At the r²SCAN level, trigonal ordered In₀.₅Al₀.₅As₀.₅Sb₀.₅ (P3m1) shows a bulk modulus of 57 GPa.

At the PBEsol level, tetragonal V-Mo-Al compound V₂MoAl (P4₂/mmc) shows a bulk modulus of 195 GPa.